Q: What does r²SCAN+rVV10 give for boron nitride (space group P6̄m2, No. 187) ((0001)-plane biaxial strain: +2%) (remark: doubtful)?
A: The harmonic average of the effective mass of holes over crystal directions is 0.954 m0.